Within HSE06 on r²SCAN geometries, a Zn atom (bonded to 4 O at 1.89 to 2.07 Å) in amorphous InGaZnO4 (cooled at 270 K/ps) (defect-free, quenched sample 2) (remark: such values missed their lab check; a learned potential made the glass) is found to have a ⁶⁷Zn quadrupolar coupling constant C_Q of 29.2 MHz.